At the WC level, As at the S position (As_S) (next to 2 Cd and 2 Zn) in ordered Cd0.25Zn0.75S [P-4m2] (25% As) shows a calculated gap between filled and empty levels of 0.000 eV.
According to TM, Pd at the Ta position (Pd_Ta) (site 1 of 3) in 4H(a)-TaSe2 (1 in 16) (remark: doubtful: it includes the strain energy of another functional's geometry) has a substitution energy of 1.88 eV.
At the EAM (force field) level, Ti10PdPt [C2/m] shows a volume of 17.4 Å³/atom.
According to HSE06, the (11-20) surface of CdZn2STe2 [P3m1] (8.5 Å film) has an electron affinity of 3.49 eV.
According to PET-OMAD-S (machine-learned potential), Zr at the Hf position (Zr_Hf) in Hf2TiNi [P4/mmm] (1 in 16) (remark: doubtful: the cells may differ in a second way, such as a distortion that only some of them made, so their differences needn't come from the stated change) has a substitution energy of -0.29 eV.
According to HSE12, BaZnCl4 [Pbcn] has a calculated band gap of 6.59 eV.
According to PBEsol, Mn3Co [I4/mmm] (remark: doubtful) has a volume of 10.4 Å³/atom.
At the PET-OMAD-S (machine-learned potential) level, a neutral Sc vacancy (V_Sc) in YSc2RhAl3Si2 [Amm2] (36-atom cell, from the pure elements) shows a defect formation energy of 3.26 eV.
According to HSE06, the (100) facet of Rh2AgGa2 [P4/mbm] (3.5 Å film) has a calculated band gap of 0.00 eV.
According to PBEsol, the (001) facet of RuCoAl [Cmcm] (4.2 Å film) has a work function of 4.83 eV.
At the r2SCAN level, the (101) facet of Ti3Mo2Co [P4/mmm] (11.6 Å film) shows a density of states within about 0.2 eV of the Fermi level of 1.042 states/eV per atom, a spin polarisation near the Fermi level of -3.64 % and a largest spin moment on one atom of 1.274 μB.
At the PBEsol level, LaAu2 [Imma] shows an energy of formation of -0.79 eV/atom.
At the HSE06 level, In3Ga2AlP4Sb2 [Cm] shows a calculated band gap of 0.29 eV.
According to r2SCAN, the (11-20) facet of ScCu4P2 [R-3m] (5.9 Å film) has a mean distance to the nearest neighbour of 2.370 Å, a distance between the film's outermost nuclei of 4.170 Å and a shortest distance between two atoms of 2.269 Å.
At the LDA level, a neutral Ge vacancy (V_Ge) (site 2 of 2) in YGe2TaO8 [I-4m2] (36-atom cell, from the pure elements) (remark: doubtful: it includes the strain energy of another functional's geometry) shows a defect formation energy of 11.64 eV.
According to r2SCAN, a neutral Zr vacancy (V_Zr) in Zr2ZnGa3 [R-3m] (24-atom cell) has a density of states within about 0.4 eV of the Fermi level of 0.406 states/eV per atom.
According to PET-MAD-S 1.6 (machine-learned potential), YPtZnAl2 [I4mm] has a volume of 18.4 Å³/atom.
According to r2SCAN, Rb2CaZn2S4 [C2/m] has an energy of formation of -1.48 eV/atom.
At the r2SCAN level, a neutral Cu vacancy (V_Cu) (next to 9 Al and 3 Mo) in WMoCu2Al8 [P312] (36-atom cell) shows a density of states within about 0.4 eV of the Fermi level of 0.551 states/eV per atom.
At the rVV10 level, PdTaF6 [C2/m] (remark: without LO-TO splitting) shows a top optical phonon of 644 cm-1.
According to rVV10, Sc at the Ta position (Sc_Ta) in TaS2 [R-3m] (14.3% Sc) (remark: doubtful: the cells may differ in a second way, such as a distortion that only some of them made, so their differences needn't come from the stated change) has a density of states within about 0.4 eV of the Fermi level of 0.349 states/eV per atom.
At the r²SCAN+D3(BJ) level, a two-dimensional structure of WSeTe [C2/m] (2 layers) shows a work function of 4.70 eV.
According to HSE06, Rb3ErP2O8 [P-3m1] has a calculated gap between filled and empty levels of 6.043 eV and a largest spin moment on one atom of 2.956 μB.
At the WC level, a neutral Ir vacancy (V_Ir) in C15 ScIr2 [Fd-3m] (24-atom cell) shows a density of states within about 0.4 eV of the Fermi level of 0.814 states/eV per atom.